First-principles data

Cu₈In(100) slab [I4/mmm, tetragonal], d_slab = 3.9 Å by r²SCAN+D3(BJ) => DOS near EF (about ±0.2 eV) 0.335 states/eV per atom
ZrTi6Ge4 [R-3m], (0001) surface, 21.1 Å film by DFT-r2SCAN => DOS near EF (about ±0.2 eV) 0.990 states/eV per atom
Fe2MnGeN [I4/mcm], (100) surface, 5.1 Å film by DFT-PBEsol (remark: not the ground state; doubtful) => DOS near EF (about ±0.2 eV) 1.045 states/eV per atom, maximum atom-resolved spin moment 1.972 μ_B
LuNi, (010)-cut slab, ca. 8 Å thick by DFT-r2SCAN => DOS near EF (about ±0.2 eV) 0.683 states/eV per atom